Formula  Space group  System  Theory  Remark  Result
amorphous oxide with a metal composition of In:Ga:Zn = 2:1:3  -  O atom (of those within 4 Å) whose 1s level changes most at interstitial H (charge -1)  r2SCAN ΔSCF  not checked against measurements; a learned potential made the glass; without the cell's charged background, about 0.2 eV higher per unit of positive charge; some sites aren't minima in HSE06; some sites include a lasting rearrangement of the glass; most sites probably have a lower form  core-level O 1s binding-energy shift (relative to its element's mean in the defect-free film, mean over 28 sites) -0.31 eV; core-level O 1s binding-energy shift (relative to its element's mean in the defect-free film, lowest of 28 sites) -0.95 eV; core-level O 1s binding-energy shift (relative to its element's mean in the defect-free film, highest of 28 sites) 0.42 eV; core-level O 1s binding-energy shift (relative to its element's mean in the defect-free film, mean over the 3 sites where it's bonded to 1 Ga and 3 Zn) -0.18 eV; core-level O 1s binding-energy shift (relative to its element's mean in the defect-free film, mean over the 3 sites where it's bonded to 2 In and 1 Ga) -0.65 eV; core-level O 1s binding-energy shift (relative to its element's mean in the defect-free film, mean over the 3 sites where it's bonded to 2 In and 1 Zn) -0.63 eV
hexagonal lanthanum oxide  #164  Al_{La}–Zr_{La} complex, charge -1, atom: O with 1 Al at 1.77 Å, 1 Zr at 2.38 Å and 2 La at 2.48 to 2.49 Å, 1.8 Å from the defect  HSE06 ΔSCF on r2SCAN geometries  such values missed their lab check  core-level O 1s binding-energy shift (relative to the same site in the perfect crystal) 0.42 eV; core-level O 1s binding-energy shift (relative to the mean over O's sites in the perfect crystal) 0.55 eV
SiO2 on Si(001) (model 3)  -  O atom (bonded to 2 Si at 1.64 Å with an angle of 129°; 2.5 Å from the defect's centre; 1.8 Å into the Si from the interface) at a regular Si-Si bond with added NH (charge 0; 1.2 Å into the Si from the interface) in a stack  PBEsol ΔSCF on HSE06 geometries  atoms' shifts narrowly missed their lab check; one small model of the interface; includes this model's interface dipole  core-level O 1s binding-energy shift (relative to the mean line inside the amorphous SiO2 without the defect) -1.43 eV; initial-state part of the O 1s shift (relative to the mean line inside the amorphous SiO2 without the defect) -0.10 eV; final-state (screening) part of the O 1s shift (relative to the mean line inside the amorphous SiO2 without the defect) -1.33 eV
SiO2 on Si0.75Ge0.25(001) strained to Si  -  O atom (bonded to 2 Si at 1.64 to 1.66 Å with an angle of 161°; 2.6 Å from the defect's centre; 2.9 Å into the amorphous SiO2 from the interface) at an O vacancy (charge 0; 2.2 Å into the amorphous SiO2 from the interface) in a stack  HSE06 ΔSCF  atoms' shifts narrowly missed their lab check; one small model of the interface; the alloy is an ordered stand-in  core-level O 1s binding-energy shift (relative to the mean line inside the amorphous SiO2 without the defect) -0.23 eV
amorphous In-Zn-O with In:Zn = 1:3  -  O atom (neighbours Zn at 1.87 Å (which has 4 O), Zn at 1.92 Å (4 O), Zn at 1.96 Å (4 O); 3.88 Å from the defect) at an O vacancy holding one H (charge -1; as H on metal; the missing O was bonded to 1 In and 3 Zn; nearest metals In at 1.5 Å, Zn at 1.8 Å, Zn at 1.9 Å, Zn at 2.2 Å and In at 3.3 Å)  LAK ΔSCF on r2SCAN geometries  not checked against measurements; a learned potential made the glass; it may ionize in a larger cell; metals trap two of the electrons, and in HSE06 such forms are almost never as stable as charge +1; without the cell's charged background, about 0.2 eV higher per unit of positive charge  core-level O 1s binding-energy shift (relative to its element's mean in the defect-free film) -0.76 eV
monoclinic HfO2(001) on amorphous SiO2  -  O atom (bonded to 3 Hf at 2.05 to 2.14 Å; 0.4 Å from the defect's centre; 3.2 Å into the monoclinic HfO2 from the interface) at an O vacancy (charge +2; 3.5 Å into the monoclinic HfO2 from the interface) in a stack  PBEsol ΔSCF on HSE06 geometries  atoms' shifts narrowly missed their lab check; one small model of the interface; atoms move off their sites; the defect has rebonded away from its first site  core-level O 1s binding-energy shift (relative to the same atom without the defect) 1.06 eV; initial-state part of the O 1s shift (relative to the same atom without the defect) 1.19 eV; final-state (screening) part of the O 1s shift (relative to the same atom without the defect) -0.13 eV
a-Al2O3 on a-InGa3Zn2O8  -  O atom (bonded to 3 Al at 1.74 to 1.89 Å; 2.5 Å from the defect's centre; 5.1 Å into the amorphous Al2O3 from the interface) at an O vacancy (charge 0; 5.2 Å into the amorphous Al2O3 from the interface) in a stack  PBEsol ΔSCF on HSE06 geometries  atoms' shifts narrowly missed their lab check; one small model of the interface  core-level O 1s binding-energy shift (relative to the mean line inside the amorphous Al2O3 without the defect) -0.69 eV; initial-state part of the O 1s shift (relative to the mean line inside the amorphous Al2O3 without the defect) -0.40 eV; final-state (screening) part of the O 1s shift (relative to the mean line inside the amorphous Al2O3 without the defect) -0.29 eV
adsorbate-free W (110) facet  -  O atom (in C11H10Co2O5; bonded to C, and to W of the surface; one of 2 alike) of the adsorbed product of the step CCTBA → CO* + C11H10Co2O5* (CCTBA dissociates at its Co-C bond), coverage 0.88 × 10¹⁴ cm⁻²  r2SCAN ΔSCF on r2SCAN+rVV10 geometries  not checked against measurements; the product may have lower forms  core-level O 1s binding-energy shift (relative to O bonded to C in gaseous CCTBA, after adding the adsorbate-free surface's work function) -3.83 eV; initial-state part of the O 1s shift (relative to O bonded to C in gaseous CCTBA, after adding the adsorbate-free surface's work function) -0.77 eV; final-state (screening) part of the O 1s shift (relative to O bonded to C in gaseous CCTBA, after adding the adsorbate-free surface's work function) -3.06 eV
amorphous oxide with a metal composition of In:Ga:Zn = 1:1:2  -  O atom (of a hydroxyl; neighbours Zn at 2.08 Å (which has 5 O), In at 2.10 Å (5 O), Zn at 2.22 Å (4 O); H at 1.016 Å; 1.02 Å from the defect) at interstitial H (charge -1; as a hydroxyl; nearest metals Zn at 2.2 Å, In at 2.4 Å, Zn at 2.4 Å, Zn at 2.7 Å and Zn at 3.0 Å)  HSE06 ΔSCF on r2SCAN geometries  a learned potential made the glass; it may ionize in a larger cell; metals trap two of the electrons, and in HSE06 such forms are almost never as stable as charge +1; without the cell's charged background, about 0.2 eV higher per unit of positive charge  core-level O 1s binding-energy shift (relative to its element's mean in the defect-free film) 0.10 eV
amorphous Al2O3 on amorphous InGaZnO4  -  O atom (bonded to 1 O at 1.45 Å and 2 Zn at 2.15 to 2.17 Å; bonded to the added O; 5.4 Å into the amorphous InGaZnO4 from the interface) at interstitial O (charge 0; 5.3 Å into the amorphous InGaZnO4 from the interface) in a stack  PBEsol ΔSCF on HSE06 geometries  atoms' shifts narrowly missed their lab check; one small model of the interface; includes a wider rearrangement of the stack  core-level O 1s binding-energy shift (relative to the mean line inside the amorphous InGaZnO4 without the defect) 1.28 eV; initial-state part of the O 1s shift (relative to the mean line inside the amorphous InGaZnO4 without the defect) 0.94 eV; final-state (screening) part of the O 1s shift (relative to the mean line inside the amorphous InGaZnO4 without the defect) 0.34 eV
Hf0.5Zr0.5O2/SiO2 on a (001)-oriented silicon substrate  -  O atom (bonded to 1 H at 0.97 Å, 1 Si at 1.68 Å and 1 Zr at 2.36 Å; bonded to the added H; 0.3 Å into the amorphous Hf0.5Zr0.5O2 from the SiO2/Hf0.5Zr0.5O2 interface nearest the channel's lower face) at interstitial H (charge +1; 1.0 Å into the amorphous Hf0.5Zr0.5O2 from the SiO2/Hf0.5Zr0.5O2 interface nearest the channel's lower face) in a stack  PBEsol ΔSCF on HSE06 geometries  atoms' shifts narrowly missed their lab check; one small model of the interface; a final state kept from drawing electrons into an empty level; without the defect, a final state kept from drawing electrons into an empty level  core-level O 1s binding-energy shift (relative to the same atom without the defect) 2.95 eV; initial-state part of the O 1s shift (relative to the same atom without the defect) 2.20 eV; final-state (screening) part of the O 1s shift (relative to the same atom without the defect) 0.75 eV
amorphous InGaZnO4 (cooled at 3 K/ps)  -  random atom, defect-free  HSE06 ΔSCF on r2SCAN geometries  not checked against measurements; a learned potential made the glass  core-level O 1s binding-energy shift (relative to its element's mean in the defect-free film, mean over the 7 sites where it's bonded to 1 In and 2 Ga) 0.19 eV; core-level O 1s binding-energy shift (relative to its element's mean in the defect-free film, mean over the 8 sites where it's bonded to 1 In, 1 Ga and 1 Zn) -0.16 eV; core-level O 1s binding-energy shift (relative to its element's mean in the defect-free film, mean over the 3 sites where it's bonded to 1 In and 3 Zn) -0.10 eV; core-level Zn 2p binding-energy shift (relative to its element's mean in the defect-free film, mean over 16 sites) 0.02 eV; core-level Zn 2p binding-energy shift (relative to its element's mean in the defect-free film, lowest of 16 sites) -0.60 eV
a-SiO2/a-InGaZnO4 stack (model 2)  -  O atom (bonded to 2 Ga at 1.96 to 2.09 Å, 1 Zn at 1.98 Å and 1 In at 2.08 Å; 2.5 Å from the defect's centre; 3.4 Å into the amorphous InGaZnO4 from the interface) at an O vacancy with 2 N in place of 2 O beside it (charge 0; 2.6 Å into the amorphous InGaZnO4 from the interface) in a stack  PBEsol ΔSCF on HSE06 geometries  atoms' shifts narrowly missed their lab check; one small model of the interface; includes a wider rearrangement of the stack; atoms move off their sites  core-level O 1s binding-energy shift (relative to the same atom without the defect) 0.44 eV; initial-state part of the O 1s shift (relative to the same atom without the defect) 0.61 eV; final-state (screening) part of the O 1s shift (relative to the same atom without the defect) -0.17 eV
HfO2/SiO2 on a (001)-oriented silicon substrate  -  O atom (bonded to 1 Si at 1.69 Å and 2 Hf at 2.08 to 2.31 Å; 2.5 Å from the defect's centre; 0.2 Å into the amorphous SiO2 from the SiO2/HfO2 interface nearest the channel's upper face) at an O vacancy (charge 0; 2.1 Å into the amorphous SiO2 from the SiO2/HfO2 interface nearest the channel's upper face) in a stack  HSE06 ΔSCF  atoms' shifts narrowly missed their lab check; one small model of the interface  core-level O 1s binding-energy shift (relative to the mean line inside the amorphous SiO2 on the channel's upper face without the defect) -0.47 eV
amorphous In-Zn-O with In:Zn = 2:1  -  O atom (neighbours In at 2.06 Å (which has 5 O), In at 2.09 Å (5 O), In at 2.13 Å (5 O)), sample 8, generated by quenching, no defect introduced  LAK ΔSCF on r2SCAN geometries  not checked against measurements; a learned potential made the glass  core-level O 1s binding-energy shift (relative to its element's mean in the defect-free film) -0.15 eV
a-HfO2 on a-InGaZnO4  -  O atom (bonded to 2 Ga at 1.84 to 1.88 Å and 1 In at 2.07 Å; 4.5 Å from the defect's centre; 4.3 Å into the amorphous InGaZnO4 from the other interface) at an O vacancy (charge +2; 6.5 Å into the amorphous InGaZnO4 from the interface) in a stack  HSE06 ΔSCF  atoms' shifts narrowly missed their lab check; one small model of the interface  core-level O 1s binding-energy shift (relative to the same atom without the defect) 0.52 eV